Calculated properties

HSE gives the B_i defect in zircon-type ZrSiO4 (remark: a lower state may be missing; the host's gap may be too narrow; this method missed its lab check) a transition level (+3/+1) above Ev of 4.47 eV, a transition level (+3/+1) below Ec of 1.99 eV, a transition level (+1/−1) above Ev of 5.10 eV, a transition level (+1/−1) below Ec of 1.36 eV, a transition level (−1/−3) above Ev of 5.57 eV and a transition level (−1/−3) below Ec of 0.89 eV.
HSE06 on r2SCAN geometries gives an O atom (bonded to 1 In and 2 Ga; 3.04 Å from the defect) at interstitial H (charge -1; as H on metal; nearest metals Ga at 1.6 Å, Ga at 2.1 Å, In at 2.9 Å, Ga at 3.0 Å and Ga at 3.0 Å) in amorphous In-Ga oxide (In:Ga = 1:5) (remark: such values missed their lab check; a learned potential made the glass; usually not the lowest form at this charge) a nuclear quadrupole coupling constant C_Q of ¹⁷O of 6.18 MHz.
r²SCAN predicts that F-doped cubic SrTiO3 (Pm-3m) with 2.08% of the O sites substituted (1.0×10²¹ cm⁻³) (periodic array of neutral dopants, at the undoped r2SCAN lattice) (remark: not checked against measurements; forms that distort the whole host were lower) has a mean lattice strain Δa/a on cell relaxation of 0.102 %, a linear lattice strain per unit dopant concentration of 0.97 Å3 and a theoretical shift in band-gap energy when only the dopants' lattice strain is included of -0.007 eV.
PBE0-D3(BJ)//ωB97X-D3(BJ) gives the gas-phase reaction of HfI4 with (CH3)2NNH2 to form Hf(CH3N(CH3)NH)I3 by proton transfer and HI elimination (remark: the same calculation in ωB97M-V missed its lab check on activation energies) a relative enthalpy ΔH of the singlet TS in step 2 of 2 at 298 K (separated reactants as zero) of -17.6 kJ mol⁻¹.
r²SCAN predicts that N_O–Sr_La in rhombohedral lanthanum aluminium oxide (charge +2, C1 symmetry, local vibrational mode: the 3rd highest of 3 found about its light atoms) (remark: may lie within the host's longitudinal optical band) has a fractional contribution of the defect's nitrogen atom to the kinetic energy of the mode of 0.40, a fractional contribution to the kinetic energy of the mode from one oxygen atom located 1.46 Å from the defect nitrogen of 0.14, a fractional contribution to the kinetic energy of the mode from one aluminum atom located 1.83 Å from the defect nitrogen of 0.11, a fraction of the mode's kinetic energy on a nearby O atom of 0.07 and an inclination to the c axis of the motion of the nitrogen atom in the defect of 53 °.
r2SCAN+rVV10 predicts that a parallel bilayer of H-WTe2 on HfS2 in AbC BcB stacking (sites lettered from the bottom, anions in capitals, strained to a common lattice) (remark: not checked against measurements; rough, as the gap is nearly or fully closed) has an energy relative to AbC AbA stacking of 5.74 meV per unit cell, a van der Waals gap (distance between facing atomic planes) of 3.348 Å, a potential step (top vacuum minus bottom vacuum) of 268.0 mV, a frequency of the shearing vibration between rigid layers of 12.2 cm-1, an interlayer breathing mode frequency in the rigid-layer approximation of 26.5 cm-1 and an electron transfer between the layers (positive when the upper layer gains electrons) of -7.97 ×10¹² cm⁻².
binary-encounter-Bethe (BEB) theory on G0W0 levels//ωB97X-D3(BJ) gives gaseous AsCl2(OiPr) (name: dichloro(isopropoxy)arsine) (remark: this method missed its lab check) a maximum total ionisation cross section by electron impact of 20.6 Å².
r2SCAN on HSE06 geometries gives Y on Zr's site in HfZrO4 (Pc) (polar orthorhombic phase, Hf and Zr in alternate (001) planes, charge 0, spin 1/2, about C1 symmetry, nucleus: Hf with 7 O at 2.03 to 2.28 Å, 4.53 Å from the atom with the most spin) (remark: a lower, rearranged state exists; the isotropic part lacks core polarization) a ¹⁷⁷Hf isotropic hyperfine parameter a_iso of 0.43 MHz and a ¹⁷⁷Hf anisotropic hyperfine parameter b (A∥ = a + 2b) of 1.94 MHz.
DFT-LDA predicts that wurtzite-structure AlN containing 8.33 at.% calcium and 8.33 at.% titanium relative to total cations ((0001) film at +3% biaxial strain, one quasi-random Al40Ca4Ti4N48 cell, lowest unconstrained path found for polarization reversal in 48 formula units) (remark: not checked against measurements) has an activation barrier for ferroelectric switching of 59.3 meV per formula unit.
HISS gives fluorine substituting for oxygen in amorphous indium gallium zinc oxide (In:Ga:Zn = 2:3:1) (remark: a learned potential made the glass; not checked against measurements; a lower hop is often missed; one hop doesn't show how mobile it is) a σ over sites of the minimum single-hop migration barrier, F at q = +1 of 0.61 eV.
r2SCAN on HSE06 geometries predicts that Mo on C's site in C (Fd-3m) (charge 0, spin 1, about Td symmetry, nucleus: C with 4 C at 1.54 to 1.56 Å, 2.96 Å from the atom with the most spin, mean of 12 alike) has an atomic spin population (Voronoi partitioning) of 0.002 electrons.
HSE06 + transition-state theory with r2SCAN prefactors predicts that hydrogen interstitial (H_i) in a-In-Ga-Zn-O with In:Ga:Zn = 2:1:3 (162-atom sample no. 7) (remark: a learned potential made the glass; the activation energy is too high, to judge by measurements) has a log10 defect diffusivity (cm²/s), 100 °C, EF at conduction band minimum, trapping at q = -1 of -17.2, a log10 defect diffusivity (cm²/s), 200 °C, EF at conduction band minimum, trapping at q = -1 of -14.0 and a log10 defect diffusivity (cm²/s), 300 °C, EF at conduction band minimum, trapping at q = -1 of -11.9.
rev-vdW-DF2 predicts that the reaction CoH(PF3)4* → CoH(PF3)3* + PF3* on Co/Si-terminated CoSi(100) precovered with 14.1 Si per nm² (1.56 nm² cell) has a Co-P bond length in the transition state (breaking bond) of 2.39 Å, a modulus of the imaginary harmonic frequency of the transition structure on a rigid slab of 11 cm-1, a Bader charge on the adsorbate in the transition state (net) of -0.95 e and a ΔZPE‡ (forward) of -0.05 eV.
rev-vdW-DF2//r2SCAN+rVV10 predicts that initially bare α-Al2O3(0001), after replacing 5.1 O per nm² by S (1.37 nm² cell) (remark: a rebuilt layer, which a real surface needn't reach) has a shift of the vacuum level from the unmodified surface, relative to the potential deep in the slab of 2.09 eV.
r²SCAN predicts that C_Si–F_C in 4H-carborundum (4H polytype, charge +2, Cs symmetry, local vibrational mode: the 3rd highest of 3, mostly of atoms other than the defect's C and F, in a phonon gap) (remark: its lab check passed, but had no case like this) has a harmonic frequency of 686 cm-1.
rev-vdW-DF2 predicts that the band of the symmetric B-F stretch of F bonded to B (one mode per cell) at the reacting site before the step F* + BF2* → BF3 (earlier: BF3 dissociates at its bond to F) on bare (111)-oriented Ir (1.0 nm² cell) (remark: such values missed their lab check in r2SCAN+rVV10) has a harmonic vibrational frequency of 1075 cm-1.